Simulation summary

## Ag5Au4Ga (P-1)
DFT (r2SCAN) results
electrons per atom (filled shells, Ag 4d): 9.9
band centre from the Fermi level (filled shells, Ag 4d): -4.78 eV
electrons per atom (filled shells, Au 5d): 9.8
band centre from the Fermi level (filled shells, Au 5d): -4.48 eV
electrons per atom (filled shells, Ga 4s): 1.5
band centre from the Fermi level (filled shells, Ga 4s): -6.42 eV

## C15H19AuClN3O (P-1)
r2SCAN+rVV10 results
electrons per atom (filled shells, C 2p): 2.9
band centre from the valence band top (filled shells, C 2p): -4.48 eV
electrons per atom (filled shells, O 2p): 4.8
band centre from the valence band top (filled shells, O 2p): -3.56 eV
electrons per atom (filled shells, Cl 3p): 5.6
band centre from the valence band top (filled shells, Cl 3p): -1.44 eV

## Ba3Mg2P4 (C2/m)
r2SCAN+rVV10 results
interband ε2 (0.5 eV): 0.26
interband ε2 (0.75 eV): 0.40
interband ε2 (1 eV): 0.39
interband ε2 (1.25 eV): 0.44
interband ε2 (1.5 eV): 0.84
interband ε2 (2 eV): 2.5

## IrLa5Sn2 (Pbam)
DFT (r2SCAN) results
mean Bader charge (La): 1.22 e
mean Bader charge (Ir): -2.27 e
mean Bader charge (Sn): -1.91 e